Within HSE06, K3Ir2H9 (P6_3/mmc) is found to have a theoretical energy band gap of 3.51 eV.
Within r²SCAN+rVV10, C9H16ClNO5 (P-1) is found to have a theoretical energy band gap of 3.93 eV.
Within HSE06, CsPuSnF6 (P1) is found to have a theoretical energy band gap of 3.74 eV.
Measurements on CuSe2Cl (P21/c) find an optical gap of 1.6 eV (single crystal, 298 K, spectral reflectance). Within HSE06, CuSe2Cl (P2_1/c) is found to have a theoretical energy band gap of 1.54 eV.